NbTaO5 in Pm, neutral vacant oxygen site (site 4 of 5), 28-atom cell, μ_i = μ_i(pure element) | PBEsol | formation energy 5.84 eV
ThB6 in Pm-3m, neutral B vacancy, 28-atom cell, B-rich | PET-MAD-S 1.6 (machine-learned potential) | formation energy 2.03 eV
TaZrC2 in R-3m, neutral vacant tantalum site, 28-atom cell, μ_i = μ_i(pure element) | PBEsol (remark: doubtful: it includes the strain energy of another functional's geometry) | formation energy 7.05 eV
GaIn2P3 in P3m1, neutral vacant phosphorus site (next to 1 Ga and 3 In), +0.5% biaxial strain in the (0001) plane (cubic {111}), 24-atom supercell, referenced to the pure elements | PBEsol (remark: doubtful) | formation energy 2.38 eV
TaTiCN in R3m, neutral vacant titanium site, 28-atom cell, μ_i = μ_i(pure element) | PBE (remark: doubtful: it includes the strain energy of another functional's geometry) | formation energy 3.94 eV
hcp Ag in P6_3/mmc, neutral lattice vacancy, 36-atom cell, μ_i = μ_i(pure element) | EAM (force field) | formation energy 0.97 eV [measured: Ag (Fm-3m): vacancy formation energy = 1.1 eV (average of experimental values)]
Ge2Si5 in Cm, neutral vacant silicon site (site 6 of 10), 42-atom supercell, Si-rich conditions | PBEsol | formation energy 2.53 eV
Sb3As in R-3m, neutral vacant arsenic site, in-plane strain: +1.5% biaxial, plane: (0001), cell size: 32 atoms, μ_As at the As-rich limit | PET-MAD-S 1.6 (machine-learned potential) | formation energy 1.39 eV